PBEsol gives Cd3S2Se [Imm2] a Voigt–Reuss–Hill shear modulus of 16.85 GPa, a Hill-averaged Young's modulus of 46.09 GPa, a ν_H of 0.368, a polycrystalline longitudinal sound velocity of 3.953 km/s and an aggregate shear-wave velocity V_S of 1.808 km/s.